Simulation summary

compound; symmetry; method; remark; result
vanadium niobium nitride (VNb5N6); R32, No. 155; SevenNet-l3i5 (machine-learned potential); -; "shear modulus (Hill average) 144.1 GPa; Young's modulus (Hill average) 368.9 GPa; elastic constant C11 439.8 GPa; elastic constant C12 203.3 GPa; elastic constant C13 128.2 GPa; elastic constant C33 750.8 GPa"
K3AgCl4; Cmmm; MACE-MPA-0 (machine-learned potential); doubtful: it relaxed to a cell whose proportions differ from the given one's by over 8%; "shear modulus (Hill average) 7.78 GPa; Young's modulus (Hill average) 19.78 GPa; Poisson's ratio (Hill average) 0.271; longitudinal speed of sound in a polycrystal 3.189 km/s; transverse speed of sound in a polycrystal 1.788 km/s; elastic Debye temperature 188.0 K"
ordered Cd0.8Hg0.2Te; R3m, No. 160; PET-MAD-S 1.6+D3(BJ) (machine-learned potential); -; "shear modulus (Hill average) 10.60 GPa; Young's modulus (Hill average) 29.23 GPa; elastic constant C11 58.78 GPa; elastic constant C12 32.80 GPa; elastic constant C13 28.96 GPa; elastic constant C33 63.01 GPa"
ordered In0.25Ga0.75P0.25Sb0.75; P3m1, No. 156; PET-OMat-S (machine-learned potential); -; "shear modulus (Hill average) 22.23 GPa; Young's modulus (Hill average) 57.06 GPa; elastic constant C11 73.36 GPa; elastic constant C12 30.40 GPa; elastic constant C13 23.73 GPa; elastic constant C33 94.02 GPa"
C2 Ge1 Pb3; Imm2, No. 44; MACE-MPA-0 (machine-learned potential); -; "shear modulus (Hill average) 25.61 GPa; Young's modulus (Hill average) 67.26 GPa; Poisson's ratio (Hill average) 0.313; longitudinal speed of sound in a polycrystal 3.251 km/s; transverse speed of sound in a polycrystal 1.696 km/s; elastic Debye temperature 200.6 K"
ordered Mg0.2Hg0.4Zn0.4Se; Imm2, No. 44; PET-OMAD-S (machine-learned potential); -; "shear modulus (Hill average) 17.75 GPa; Young's modulus (Hill average) 47.96 GPa; Poisson's ratio (Hill average) 0.351; longitudinal speed of sound in a polycrystal 3.539 km/s; transverse speed of sound in a polycrystal 1.695 km/s; elastic Debye temperature 192.6 K"
barium radium telluride (BaRaTe6); P-4, No. 81; GGA-PBEsol; -; "shear modulus (Hill average) 21.19 GPa; Young's modulus (Hill average) 52.48 GPa; highest zone-centre vibration of the computed cell 145.5 cm⁻¹; energy of mixing from RaTe3 and BaTe3 in the P-421m structure 0.296 meV/atom; Poisson's ratio (Hill average) 0.238; longitudinal speed of sound in a polycrystal 2.981 km/s"
Cs5 F1 H4; C2/m, No. 12; PET-MAD-S 1.6 (machine-learned potential); -; "shear modulus (Hill average) 8.23 GPa; Young's modulus (Hill average) 19.77 GPa; Poisson's ratio (Hill average) 0.201; longitudinal speed of sound in a polycrystal 2.444 km/s; transverse speed of sound in a polycrystal 1.495 km/s; elastic Debye temperature 156.4 K"
K3LuBrCl5; P1; GGA-PBEsol; -; "shear modulus (Hill average) 6.35 GPa; Young's modulus (Hill average) 16.74 GPa; Poisson's ratio (Hill average) 0.317; longitudinal speed of sound in a polycrystal 2.879 km/s; transverse speed of sound in a polycrystal 1.491 km/s"
S3 Se2 Te1 Zn6; R3m, No. 160; PET-OMat-S (machine-learned potential); -; "shear modulus (Hill average) 28.20 GPa; Young's modulus (Hill average) 72.77 GPa; elastic constant C11 97.78 GPa; elastic constant C12 40.24 GPa; elastic constant C13 32.65 GPa; elastic constant C33 113.8 GPa"
Ag2 Cd1 Se4 Si1; I-42m, No. 121; DFT-LDA; -; "shear modulus (Hill average) 12.45 GPa; Young's modulus (Hill average) 35.13 GPa; elastic constant C11 75.88 GPa; elastic constant C12 60.77 GPa; elastic constant C13 59.80 GPa"
Na2YScS4; P2/m; optPBE-vdW; -; "shear modulus (Hill average) 34.18 GPa; Young's modulus (Hill average) 83.83 GPa; highest zone-centre vibration of the computed cell 299.4 cm⁻¹; Poisson's ratio (Hill average) 0.226; longitudinal speed of sound in a polycrystal 5.716 km/s; transverse speed of sound in a polycrystal 3.400 km/s"
potassium nitrite (KNO2); C2, No. 5; GAM; -; "shear modulus (Hill average) 4.83 GPa; Young's modulus (Hill average) 13.36 GPa; Poisson's ratio (Hill average) 0.382; longitudinal speed of sound in a polycrystal 3.666 km/s; transverse speed of sound in a polycrystal 1.601 km/s"
strontium aluminum oxide (Sr2Al2O5); C2/m, No. 12; rigid-ion Morse (force field); -; "shear modulus (Hill average) 55.59 GPa; Young's modulus (Hill average) 142.1 GPa; Poisson's ratio (Hill average) 0.278; longitudinal speed of sound in a polycrystal 6.336 km/s; transverse speed of sound in a polycrystal 3.514 km/s; elastic Debye temperature 499.9 K"
ordered In0.8Al0.2As0.8Sb0.2; R3m, No. 160; GGA-PBEsol; -; "shear modulus (Hill average) 26.70 GPa; Young's modulus (Hill average) 68.95 GPa; elastic constant C11 96.27 GPa; elastic constant C12 37.67 GPa; elastic constant C13 31.35 GPa; elastic constant C33 102.4 GPa"
Ca-Mg-In compound CaMgIn2; Fm-3m, No. 225; GGA-PBEsol; -; "shear modulus (Hill average) 21.03 GPa; Young's modulus (Hill average) 54.01 GPa; elastic constant C11 61.58 GPa; elastic constant C12 31.72 GPa; elastic constant C44 26.46 GPa; Poisson's ratio (Hill average) 0.284"
Sr-Rh-Ga compound SrRh3Ga2; P6/mmm, No. 191; r2SCAN meta-GGA; -; "shear modulus (Hill average) 66.00 GPa; Young's modulus (Hill average) 170.0 GPa; elastic constant C11 203.5 GPa; elastic constant C12 68.34 GPa; elastic constant C13 110.5 GPa; elastic constant C33 234.6 GPa"
V-Nb-Pt compound V3Nb3Pt2; R32, No. 155; GGA-PBEsol; -; "shear modulus (Hill average) 92.77 GPa; Young's modulus (Hill average) 244.9 GPa; elastic constant C11 346.1 GPa; elastic constant C12 158.7 GPa; elastic constant C13 178.8 GPa; elastic constant C33 317.6 GPa"
LaAuAgGe2; I-4m2; MACE-MPA-0 (machine-learned potential); -; "shear modulus (Hill average) 33.95 GPa; Young's modulus (Hill average) 89.66 GPa; elastic constant C11 136.3 GPa; elastic constant C12 44.21 GPa; elastic constant C13 66.50 GPa; elastic constant C33 122.9 GPa"
SrIrGe2; R-3m; MACE-MPA-0 (machine-learned potential); -; "shear modulus (Hill average) 19.80 GPa; Young's modulus (Hill average) 54.92 GPa; elastic constant C11 146.9 GPa; elastic constant C12 85.82 GPa; elastic constant C13 43.68 GPa; elastic constant C33 109.5 GPa"
ordered MgSe0.5Te0.5; R-3m, No. 166; MACE-MPA-0+D3(BJ) (machine-learned potential); -; "shear modulus (Hill average) 36.40 GPa; Young's modulus (Hill average) 90.99 GPa; elastic constant C11 105.2 GPa; elastic constant C12 35.51 GPa; elastic constant C13 38.74 GPa; elastic constant C33 109.7 GPa"
Hf-Ti-Mo-Ni compound HfTiMoNi; F-43m, No. 216; PET-OMat-S (machine-learned potential); -; "shear modulus (Hill average) 65.36 GPa; Young's modulus (Hill average) 172.5 GPa; elastic constant C11 260.0 GPa; elastic constant C12 109.5 GPa; elastic constant C44 59.48 GPa; Poisson's ratio (Hill average) 0.320"
platinum disulfide (PtS2); Fd-3m, No. 227; GGA-PBEsol; -; "shear modulus (Hill average) 26.67 GPa; Young's modulus (Hill average) 68.77 GPa; elastic constant C11 76.24 GPa; elastic constant C12 43.45 GPa; elastic constant C44 36.95 GPa"
Sc-Cu-Al compound ScCu2Al3; P6/mmm, No. 191; PET-OMat-S (machine-learned potential); -; "shear modulus (Hill average) 67.01 GPa; Young's modulus (Hill average) 163.7 GPa; elastic constant C11 170.7 GPa; elastic constant C12 48.37 GPa; elastic constant C13 58.23 GPa; elastic constant C33 217.7 GPa"
As1 Be2 P1 Sr1; I4mm, No. 107; GGA-PBEsol; -; "shear modulus (Hill average) 37.55 GPa; Young's modulus (Hill average) 95.68 GPa; elastic constant C11 172.5 GPa; elastic constant C12 11.95 GPa; elastic constant C13 36.52 GPa"
Cl1 H1 K2 O1; P2_1/m, No. 11; MACE-MPA-0 (machine-learned potential); -; "shear modulus (Hill average) 8.85 GPa; Young's modulus (Hill average) 22.94 GPa; Poisson's ratio (Hill average) 0.296; longitudinal speed of sound in a polycrystal 3.934 km/s; transverse speed of sound in a polycrystal 2.118 km/s; elastic Debye temperature 251.3 K"
Y-Cu-Zn compound YCuZn; Cmcm, No. 63; PET-OMAD-S (machine-learned potential); -; "shear modulus (Hill average) 30.84 GPa; Young's modulus (Hill average) 82.19 GPa; Poisson's ratio (Hill average) 0.333; longitudinal speed of sound in a polycrystal 4.273 km/s; transverse speed of sound in a polycrystal 2.140 km/s; elastic Debye temperature 273.2 K"
ordered NaAl0.5Ga0.5S2; I-4, No. 82; PET-OMat-S (machine-learned potential); -; "shear modulus (Hill average) 13.30 GPa; Young's modulus (Hill average) 35.53 GPa; elastic constant C11 73.27 GPa; elastic constant C12 26.58 GPa; elastic constant C13 32.13 GPa; elastic constant C33 31.91 GPa"
MoNbW2C2; Pm; SevenNet-0 (machine-learned potential); -; "shear modulus (Hill average) 73.96 GPa; Young's modulus (Hill average) 202.6 GPa; Poisson's ratio (Hill average) 0.370; longitudinal speed of sound in a polycrystal 5.383 km/s; transverse speed of sound in a polycrystal 2.447 km/s; elastic Debye temperature 349.2 K"
TaRu2Ti; Fm-3m; PET-OMAD-S (machine-learned potential); -; "shear modulus (Hill average) 76.67 GPa; Young's modulus (Hill average) 207.1 GPa; elastic constant C11 316.3 GPa; elastic constant C12 188.9 GPa; elastic constant C44 86.78 GPa; Poisson's ratio (Hill average) 0.351"
strontium gallium scandium sulfide (SrGaScS4); P4/nbm, No. 125; GGA-PBEsol; -; "shear modulus (Hill average) 17.76 GPa; Young's modulus (Hill average) 45.90 GPa; elastic constant C11 61.05 GPa; elastic constant C12 15.92 GPa; elastic constant C13 18.55 GPa"
LuTaS4; P2/c; MACE-MPA-0 (machine-learned potential); -; "shear modulus (Hill average) 17.15 GPa; Young's modulus (Hill average) 47.52 GPa; Poisson's ratio (Hill average) 0.385; longitudinal speed of sound in a polycrystal 3.820 km/s; transverse speed of sound in a polycrystal 1.651 km/s; elastic Debye temperature 200.3 K"